Simulation summary

Task: estimate the ωB97X-D3(BJ) result for the pre-reactive complex for gas-phase ligand exchange between PtF6 and SiH2Cl2 to form PtHF5 and SiHCl2F (2S+1 = 3).
Answer: Si-F distance (bond that the reaction forms) 3.14 Å and Si-F Mayer bond order (bond that the reaction forms) 0.00

Task: estimate the ωB97X-D3(BJ) result for the exchange reaction SiF4(g) + AlI3(g) → SiF3I(g) + AlFI2(g).
Answer: Si-F distance (reacting bond in the first reactant) 1.57 Å, Si-F Mayer bond order (reacting bond in the first reactant) 1.20, Hirshfeld charge on the Si in the first reactant 0.69 e, Al-I distance (reacting bond in the second reactant) 2.43 Å, Al-I Mayer bond order (reacting bond in the second reactant) 1.29 and Hirshfeld charge on the Al in the second reactant 0.35 e

Task: estimate the ωB97X-D3(BJ) result for gas-phase abstraction from SiF4 by SiCl3 to form SiF3 and SiCl3F.
Answer: Si-F distance (reacting bond in the first reactant) 1.57 Å, Si-F Mayer bond order (reacting bond in the first reactant) 1.20 and Hirshfeld charge on the Si in the first reactant 0.69 e